{"formula": "hexagonal boron nitride", "case": "under uniaxial strain of +0.5% in the [1-100] direction", "xc": "GFN1-xTB (tight binding)", "elastic strain energy [meV/atom]": 0.543, "uniaxial tensile stress (negative in compression) [GPa]": 3.833}
{"formula": "SrInSn", "sg": "Pnma", "xc": "PBEsol", "ΔHf [eV atom⁻¹]": -0.5}
{"formula": "WPtSe4", "sg": "P2/m", "xc": "r²SCAN+rVV10", "D(E) averaged from about 0.2 eV below to about 0.2 eV above EF [states/eV per atom]": 0.515}
{"formula": "indium gallium aluminum phosphide (In2Ga3AlP6)", "sg": "P3m1", "xc": "PET-MAD-S 1.6 (machine-learned potential)", "remark": "without LO-TO splitting", "ω_max(Γ) [cm⁻¹]": 452}
{"formula": "TaSi3C2Ge2", "sg": "P3m1", "xc": "PBE", "theoretical density [g/cc]": 5.958, "mean distance to the closest neighbouring atom [Å]": 2.146, "lattice parameter along the a axis [Å]": 3.023, "lattice constant c [Å]": 15.31, "average first-shell bond length around the Ta site [Å]": 2.108}
{"formula": "VHfZrNbO8", "sg": "I-4", "case": "at 6 GPa", "xc": "HSEsol", "magnetic moment per atom [μB/atom]": 0.2}
{"formula": "TaPtS2Se2", "sg": "P-3m1", "case": "in the VPtS2Se2 lattice", "xc": "MS2", "D(E) averaged from about 0.2 eV below to about 0.2 eV above EF [states/eV per atom]": 0.328}
{"formula": "Ge8Se3Te5", "sg": "Cm", "case": "+1.5% (001) biaxial strain", "xc": "r²SCAN", "mean atomic volume [Å³ per atom]": 27}